Simulation summary

Mg diffusion along the Σ5 (310)[001] symmetric tilt grain boundary in fcc Rh
functional: RPBE
remark: the same calculation in r2SCAN missed its lab check
Q along [13̄0] (formation + migration): 1.83 eV